## a Si dangling bond (backed by two Si and one O) near the interface of HfO2/SiO2 on Si(001), 0.5 Å into the Si from interface 4, the lower (001) face of Si against SiO2, total charge 0, reaction: Si-H + HCl → Si-Cl + H2
HSE06 results
remark: one path at one site in one model; not checked against measurements
initial-state energy relative to the isolated neutral passivated site and gas-phase HCl: -0.16 eV
E(TS) w.r.t. isolated passivated site (q = 0) + gas-phase HCl: 0.97 eV
E_final − [E(isolated neutral passivated site) + E(HCl, gas)]: -0.43 eV
energy of the separated products relative to the separated reactants: -0.69 eV

## SiO2/Si(001), Si dangling bond (backed by three Si, a model of the Pb1 centre) near the interface, 0.6 Å into the Si from interface 2, total charge 0, reaction: Si-H + HCl → Si-Cl + H2
HSE06 results
remark: one path at one site in one model; not checked against measurements
initial-state energy relative to the isolated neutral passivated site and gas-phase HCl: 0.95 eV
E(TS) w.r.t. isolated passivated site (q = 0) + gas-phase HCl: 2.03 eV
E_final − [E(isolated neutral passivated site) + E(HCl, gas)]: 0.34 eV
energy of the separated products relative to the separated reactants: -0.12 eV